Q: What does r²SCAN give for the (301) surface of Fe8Co (space group I4/mmm)?
A: The work function is 4.91 eV.

Task: estimate the r²SCAN result for Mg1 Nb4 O32 Sr23 (space group Cm, No. 8).
Answer: volume 16.9 Å³/atom

Q: What does r2SCAN, against HSE06's band edges give for Co on Al's site in In2AlP3 (space group I-4m2)?
A: The defect's donor level, below the conduction-band bottom is 1.96 eV, the defect's acceptor level, above the valence-band top is 0.53 eV and the defect's deepest level, from the nearer band edge is 0.53 eV.

Q: What does HSE06 with spin-orbit coupling give for As4 Ga3 In1 (space group P-43m, No. 215)?
A: The valley splitting of the valence edge in HSE06 is 0.000 meV and the excess of the least direct gap over the band gap with spin-orbit coupling in HSE06 is 0.00 eV.